CuAu-I ordered In0.5Ga0.5As, S_As-V_As pair, alloy with ordered site occupancy
functional: HSE
remark: shallow levels aren't counted
maximum stable defect charge q: 2 e
lowest stable charge state: 0 e

diamond cubic silicon (No. 227), Zn_Si-Cr_i pair
functional: HSE
remark: shallow levels aren't counted
maximum stable defect charge q: 1 e
lowest stable charge state: -1 e

4H-SiC (P63mc), Si on C's site next to interstitial O
functional: HSE
remark: the host may rearrange around Si_C–O_i(+4); Si_C–O_i(+4) may not be converged; shallow levels aren't counted
maximum stable defect charge q: 4 e

monoclinic hafnium oxide (No. 14), S_O-Si_Hf pair
functional: HSE
remark: the host may rearrange around S_O–Si_Hf(+8); S_O–Si_Hf(+8) may not be converged; a level of S_O–Si_Hf may be missing; shallow levels aren't counted
maximum stable defect charge q: 8 e

cubic Y2O3 (Ia-3), Si on Y's site next to a vacancy of Y
functional: HSE
remark: Si_Y–v_Y(+2) can rearrange into a lower defect; the host may rearrange around Si_Y–v_Y(+2); a lower state of Si_Y–v_Y(+2) may be missing; shallow levels aren't counted
maximum stable defect charge q: 2 e

zinc-blende aluminum arsenide, Te_As-V_Al pair
functional: HSE
remark: shallow levels aren't counted
maximum stable defect charge q: 1 e
lowest stable charge state: -2 e

monoclinic ordered Hf0.5Zr0.5O2 (No. 7), F_O-H_i pair, alloy with ordered site occupancy
functional: HSE
remark: shallow levels aren't counted
maximum stable defect charge q: 2 e
lowest stable charge state: -2 e

2H-molybdenum disulfide, O_S-Re_Mo pair
functional: HSE
remark: shallow levels aren't counted
maximum stable defect charge q: 1 e
lowest stable charge state: 0 e

cubic boron nitride (BN) (No. 216), S_N-S_N pair
functional: HSE
remark: shallow levels aren't counted
maximum stable defect charge q: 2 e
lowest stable charge state: 0 e

cubic scandium oxide, Al_Sc
functional: HSE
remark: shallow levels aren't counted
maximum stable defect charge q: 1 e
lowest stable charge state: -1 e

2H-tungsten disulfide, O_S-Re_W pair
functional: HSE
remark: shallow levels aren't counted
maximum stable defect charge q: 1 e
lowest stable charge state: 0 e

bixbyite indium oxide (No. 206), F_i
functional: HSE
remark: F_i(+1) can rearrange into a lower defect; F_i can rearrange into a lower defect; shallow levels aren't counted
maximum stable defect charge q: 1 e

wurtzite aluminum nitride (No. 186), Y_Al-V_N pair
functional: HSE
remark: shallow levels aren't counted
maximum stable defect charge q: 3 e
lowest stable charge state: -2 e

Si2N2O (Cmc21), vacancy of O next to a vacancy of Si
functional: HSE
remark: the host may rearrange around v_O–v_Si(+2); a lower state of v_O–v_Si(+2) may be missing; shallow levels aren't counted
maximum stable defect charge q: 2 e

wurtzite ZnO (P63mc), Ag on Zn's site next to N on O's site
functional: HSE
remark: shallow levels aren't counted
maximum stable defect charge q: 3 e
lowest stable charge state: -1 e

beta-Ga2O3 (C2/m), Ca on Ga's site next to Zn on Ga's site
functional: HSE
remark: the host may rearrange around Ca_Ga–Zn_Ga(+1); shallow levels aren't counted
maximum stable defect charge q: 1 e

alpha-Al2O3 (R-3c), Si on Al's site next to Ti on Al's site
functional: HSE
remark: shallow levels aren't counted
maximum stable defect charge q: 2 e
lowest stable charge state: -4 e

alpha-gallium nitride, As_N-C_Ga pair
functional: HSE
remark: As_N–C_Ga(+5) may not be converged; As_N–C_Ga can rearrange into a lower defect; shallow levels aren't counted
maximum stable defect charge q: 5 e

monoclinic zirconia (No. 14), Cl_O-Si_Zr pair
functional: HSE
remark: Cl_O–Si_Zr(+5) can rearrange into a lower defect; Cl_O–Si_Zr(+5) may not be converged; the host may rearrange around Cl_O–Si_Zr(+5); shallow levels aren't counted
maximum stable defect charge q: 5 e

monoclinic IGZO (InGaZnO4) (No. 10), Sn_In-V_In pair, alloy with ordered site occupancy
functional: HSE
remark: Sn_In–v_In(+2) can rearrange into a lower defect; the host may rearrange around Sn_In–v_In(+2); a lower state of Sn_In–v_In(+2) may be missing; shallow levels aren't counted
maximum stable defect charge q: 2 e

cubic magnesium oxide (MgO) (No. 225), V_O
functional: HSE
remark: shallow levels aren't counted
maximum stable defect charge q: 2 e
lowest stable charge state: 0 e

HfSiO4 (I41/amd), N on O's site next to interstitial H
functional: HSE
remark: N_O–H_i(+6) may not be converged; the host may rearrange around N_O–H_i(+6); shallow levels aren't counted
maximum stable defect charge q: 6 e

α-quartz SiO2 (P3221), F on O's site next to F on O's site
functional: HSE
remark: shallow levels aren't counted
maximum stable defect charge q: 2 e
lowest stable charge state: -2 e

diamond-cubic germanium (No. 227), S_Ge-Si_Ge pair
functional: HSE
remark: shallow levels aren't counted
maximum stable defect charge q: 2 e
lowest stable charge state: 0 e